Computed values

[HSE06] BaAuSi2P3 (#11): mean bond length at the Ba site for 7-fold coordination = 3.352 Å